tetragonal La2RuAlO6 (No. 87) (-1.2% axial strain in the [001] direction) was studied in DFT (PBE), where its lattice constant a equals 5.513 Å, its lattice constant c equals 7.787 Å, its density equals 7.043 g/cm³, its mean distance to the nearest neighbour equals 2.028 Å, its shortest distance from La to its first shell of neighbours equals 2.483 Å and its longest distance from La to its first shell of neighbours equals 2.757 Å.

Within DFT (PBEsol), a two-dimensional crystal of BiSbSeTe2 is found to have a lattice constant a of 4.201 Å, a lattice constant b of 7.296 Å, a mean distance to the nearest neighbour of 2.978 Å and a height between the outermost atoms of 7.154 Å.

Within DFT (PBEsol), orthorhombic In3Sn2 (No. 69) (+1.6% biaxial strain parallel to (001)) is found to have a lattice constant a of 4.450 Å, a lattice constant b of 4.856 Å, a lattice constant c of 24.22 Å, a density of 7.384 g/cm³, a mean distance to the nearest neighbour of 3.280 Å and a shortest distance from Sn to its first shell of neighbours of 3.277 Å.

hexagonal ZrNbN2 (No. 187) was studied in DFT (PBE), where its lattice constant a equals 3.070 Å, its lattice constant c equals 5.571 Å, its density equals 7.746 g/cm³, its mean distance to the nearest neighbour equals 2.237 Å, its shortest distance from Nb to its first shell of neighbours equals 2.218 Å and its longest distance from Nb to its first shell of neighbours equals 2.218 Å.

Within DFT (PBEsol), rhombohedral ScInGa2O6 (No. 146) is found to have a lattice constant a of 5.192 Å, a lattice constant c of 14.04 Å, a density of 6.008 g/cm³ and a mean distance to the nearest neighbour of 1.977 Å.

In the lab, MnS (halite type, Fm-3m) shows a density of 4.07 g/cm³. Within DFT (PBEsol), orthorhombic MnS (No. 36) is found to have a lattice constant a of 3.819 Å, a lattice constant b of 6.406 Å, a lattice constant c of 6.337 Å, a density of 3.727 g/cm³, a mean distance to the nearest neighbour of 2.317 Å and a shortest distance from S to its first shell of neighbours of 2.317 Å.

hexagonal MoNbSe4 (No. 187) (-1.6% biaxial strain parallel to (0001)) was studied in PBE+D3(BJ), where its lattice constant a equals 3.296 Å, its lattice constant c equals 12.67 Å, its density equals 7.030 g/cm³, its mean distance to the nearest neighbour equals 2.551 Å, its shortest distance from Se to its first shell of neighbours equals 2.530 Å and its longest distance from Se to its first shell of neighbours equals 2.571 Å.

Within DFT (PBE), hexagonal ScTaC2 (No. 194) (-1% biaxial strain parallel to (11-20)) is found to have a lattice constant a of 3.207 Å, a lattice constant c of 10.34 Å, a density of 8.935 g/cm³, a mean distance to the nearest neighbour of 2.236 Å, a shortest distance from Sc to its first shell of neighbours of 2.292 Å and a longest distance from Sc to its first shell of neighbours of 2.308 Å.

GeSi2 (Cm) was studied in DFT (PBE), where its lattice constant a equals 14.61 Å, its lattice constant b equals 3.922 Å, its lattice constant c equals 9.377 Å, its density equals 3.313 g/cm³, its mean distance to the nearest neighbour equals 2.389 Å and its β of the conventional cell equals 106.0 °.

When unstrained Cr3Ge (cubic, Pm-3n) is measured, the density is 7.68 g/cm³. cubic Cr3Ge (No. 221) (-2.25% biaxial strain parallel to (111)) was studied in DFT (PBEsol), where its lattice constant a equals 3.598 Å, its density equals 8.164 g/cm³, its mean distance to the nearest neighbour equals 2.500 Å, its shortest distance from Cr to its first shell of neighbours equals 2.500 Å, its longest distance from Cr to its first shell of neighbours equals 2.588 Å and its strain normal to the (111) plane equals 2.906 %.

Within DFT (PBE), rhombohedral Al7PAs6 (No. 160) is found to have a lattice constant a of 4.028 Å, a lattice constant c of 69.06 Å, a density of 3.436 g/cm³, a mean distance to the nearest neighbour of 2.457 Å, a shortest distance from As to its first shell of neighbours of 2.471 Å and a longest distance from As to its first shell of neighbours of 2.480 Å.

Within DFT (PBE), orthorhombic CuSn4 (No. 68) is found to have a lattice constant a of 6.409 Å, a lattice constant b of 12.05 Å, a lattice constant c of 6.396 Å, a density of 7.239 g/cm³, a mean distance to the nearest neighbour of 2.806 Å and a shortest distance from Sn to its first shell of neighbours of 2.806 Å.